DFT results

At the DFT-r2SCAN level, the tetragonal SbScSe(110) surface [P4/nmm] (film thickness 13.4 Å) (remark: doubtful) shows a density of states within about 0.2 eV of the Fermi energy of 0.481 states/eV per atom.
According to DFT-PBEsol, substitutional Fe on the Mn site (FeMn) in rhombohedral AlCo4GeMn2 [R-3m] (1 of 8 replaced) has an a-axis lattice constant of 3.988 angstrom, a unit-cell edge length c of 19.54 angstrom, a doped-site bond distance d_avg, averaged over the 8 nearest neighbours of 2.426 angstrom and a relative change in mean atomic volume of 0.038 %.
According to DFT (LDA), the monoclinic Co2NbTa(010) surface [P21/m] (film thickness 5.9 Å) has a density of states within about 0.2 eV of the Fermi energy of 1.159 states/eV per atom.
According to DFT-r2SCAN, Ti3As [I-4] has a density of states within about 0.4 eV of the Fermi energy of 0.785 states/eV per atom.
According to DFT-r2SCAN, substitutional Ir on the Si site (IrSi) in cubic SrSiO3 (strontium metasilicate) [Pm-3m] (1 of 8 replaced) has a net spin magnetic moment per cell of 1 μB.
According to DFT-PBEsol, monoclinic CdS5SeZn5 [P2] has a cell volume per atom of 20.6 Å3/atom.
According to PET-OMAD-S+D3(BJ) (machine-learned potential), a neutral S vacancy (site 1 of 2) in Sn2SSe3 [P3m1] (36-atom cell, from the pure elements) (remark: doubtful: it relaxed to a cell whose proportions differ from the given one's by over 8%) has a defect formation energy of 1.68 eV.
At the SevenNet-l3i5 (machine-learned potential) level, rhombohedral C2Zr3 [R-3m] shows a cell volume per atom of 15.8 Å3/atom.
According to revPBE0, monoclinic Cd2SSe3Te2Zn4 [Cm] (remark: doubtful: it includes the strain energy of another functional's geometry) has an enthalpy of mixing ΔH_mix from the Cm end members Cd2Zn4STe5 and Cd2Zn4SSe5 of 4.894 meV/atom.
According to vdW-DF, orthorhombic AgS4YZr [Imma] (remark: doubtful: it includes the strain energy of another functional's geometry) has a heat of formation of -1.66 eV atom⁻¹.
According to HSE06+D3, an ultrathin sheet of trigonal In2SeTe [P-3m1] (1L nanosheet) (remark: doubtful) has an ionisation energy of 5.87 eV.
According to r2SCAN+D3(BJ)-ATM, the (010) surface of In2Ga3As3Sb2 [Cm] (8.5 Å film) has an electron affinity of 3.79 eV.
According to HISS, tetragonal CSi7 [I-42m] has a computed lowest direct bandgap of 1.294 eV.
At the PBEsol+DMFT level, trigonal Al4Fe7Ga [P-3m1] shows a maximum dynamically screened moment of a d shell in the paramagnetic state of 1.358 μB, a largest instantaneous d-electron local moment of 2.115 μB and a quasiparticle mass renormalization of 2.952.
According to DFT-r2SCAN, the orthorhombic PbSn2Te3(010) surface [Immm] (film thickness 12.7 Å) has an E_surf of 0.17 J/m2.
At the DFT-r2SCAN level, a neutral Ge-site vacancy (VGe) (site 1 of 2) in orthorhombic GePt2Si [Pmc21] (32-atom supercell, referenced to the pure elements) shows a defect formation energy of 0.82 eV.
At the DFT-PBEsol level, the orthorhombic Na2PtS2(010) surface [Immm] (film thickness 16.5 Å) shows a workfunction of 4.67 eV.
At the PET-OMat-S (machine-learned potential) level, Ru2Ni3Pt5Pd2 [Imm2] shows an isotropic shear modulus μ (Hill approximation) of 88.96 GPa, a Young's modulus (Voigt–Reuss–Hill average) of 234.9 GPa, a highest Γ-point phonon frequency of the simulation cell of 218.5 cm-1, an enthalpy of mixing ΔH_mix from the P4/mmm end members RuPt4Pd and RuNi4Pd of -23.18 meV/atom, a VRH Poisson's ratio of 0.320 and a vL (polycrystal) of 4.681 km/s.
At the DFT (LDA) level, substitutional Sn on the In site (SnIn) in monoclinic InNa5S4 [P21/m] (1 of 4 replaced) (remark: doubtful: it includes the strain energy of another functional's geometry) shows an energy of substitution of 1.22 eV.
According to SevenNet-0 (machine-learned potential), a neutral Ta-on-W antisite in Ta2WTiC4 [Cmmm] (32-atom cell, from the pure elements) has a defect formation energy of -1.60 eV.
According to DFT-r2SCAN, the orthorhombic BiCu3S4(010) surface [Pmn21] (film thickness 13.0 Å) has an average nearest-neighbour interatomic distance of 2.284 angstrom, a z_max − z_min of the slab's atomic positions of 11.51 angstrom and a minimum distance between any two atoms of 2.175 angstrom.
According to DFT-HSE06, a film with its surfaces parallel to the (110) planes of InPd2Zr (~9 Å thick, outermost In replaced by Sn) has a computed electronic band gap of 0.00 eV.
At the rev-vdW-DF2 level, the rhombohedral GaLaPd2(11-20) surface [R-3m] (film thickness 8.8 Å) shows a density of states within about 0.2 eV of the Fermi energy of 0.641 states/eV per atom.
At the DFT-HSE06 level, the tetragonal PSc5Se4(100) surface [I4/m] (film thickness 17.0 Å) shows a computed electronic band gap of 0.00 eV.
At the DFT-r2SCAN level, monoclinic InLaSe3 [P21/m] shows a hole effective mass (harmonic mean over directions) of 0.573 m₀.
According to N12-SX, the (110) surface of Na3LiWO5 [P-1] (8.7 Å film) has an ionisation energy of 5.92 eV.
At the HSE12s level, monoclinic Al5CdCo6Si3 [C2/m] (close dopant pair) shows a density of states within about 0.4 eV of the Fermi energy of 0.456 states/eV per atom.
According to DFT-HSE06, a neutral C-site vacancy (VC) (site 1 of 8) in trigonal C8MoSi3Ta4 [P3m1] (48-atom supercell, referenced to the pure elements) (remark: doubtful: it includes the strain energy of another functional's geometry) has a defect formation energy of 2.16 eV.
According to DFT-PBEsol, substitutional Al on the In site (AlIn) (next to 3 Co and 3 Cu) in trigonal CoCuIn3 [P3m1] (1 of 18 replaced) has an energy of substitution of -0.60 eV.
According to DFT-HSE06, Ga substituting for Si (site 1 of 2) in Ba2NiSi3 [P-62m] (1 in 18) has a density of states within about 0.4 eV of the Fermi energy of 0.281 states/eV per atom.
At the DFT-r2SCAN level, a neutral N-site vacancy (VN) (next to 1 Ti and 5 Zr) in tetragonal N4NbTiZr2 [P4mm] (32-atom supercell, referenced to the pure elements) shows a defect formation energy of 3.58 eV.
According to r2SCAN+rVV10, Cl substituting for O (next to 2 Cd and 2 Zn) in MgCdZnO3 [P-4m2] (1 in 24) has a computed widest gap in the density of states around EF of 1.123 eV and a computed gap between the highest occupied and lowest unoccupied levels of 0.000 eV.